DFT results

YNb2B6, (10-10)-oriented slab, ~14 Å thick ({11-20} of the parent hexagonal lattice)
functional: HSE06 hybrid DFT
work function: 5.17 eV

LiZnCl3 in No. 12, 2D slab, 1L nanosheet
functional: HSE06+D3
valence band maximum below the vacuum level: 8.91 eV

MgMoFe4 in No. 216, neutral vacant magnesium site, calculated in a cell of 24 atoms
functional: r2SCAN+rVV10
remark: doubtful
DOS within ~0.4 eV of E_F: 0.651 states/eV per atom
spin polarization near E_F: 8.44 %
total spin moment m_s of the cell: 29.93 μB
largest single-site spin moment (m_max): 2.529 μB

TiAu2Al in No. 225, (110) slab, 4.5-Å-thick slab
functional: DFT (PBEsol)
work function: 4.53 eV

LuY2Fe3Co6 in R-3m
functional: r2SCAN meta-GGA
ΔH_f: -0.16 eV/atom

GeBiSbTe4 in P21/m
functional: optB88-vdW
remark: doubtful: it includes the strain energy of another functional's geometry
excess enthalpy over a mechanical mixture of R-3m GeBi2Te4 and R-3m GeSb2Te4: -0.267 meV atom⁻¹

Cd3Zn2Se2Te3 in No. 44, (100) slab, 8.7-Å-thick slab
functional: DFT (PBEsol)
E_surf: 0.26 J m-2

YCd2BiO6 in No. 146, titanium replacing bismuth, 1/4 substitution
functional: MS1
total spin moment m_s of the cell: 1 μB
largest single-site spin moment (m_max): 0.191 μB